Formula	Space group	System	Method	Remark	Work function Φ [eV]
HfCoNiIn intermetallic	F-43m, no. 216	(110)-oriented surface, 8.7 Å film	hybrid DFT (HSE06)	doubtful	4.39
(001) B1 CeSb surface	-	6.3 Å film	optPBE-vdW	-	3.78
MgYAu2	P63/mmc	(10-10) surface, 12.0 Å film	DFT (PBEsol)	-	3.72
LiScPdSn intermetallic	F-43m, no. 216	(110)-oriented surface, 11.4 Å film	DFT (r2SCAN)	-	2.86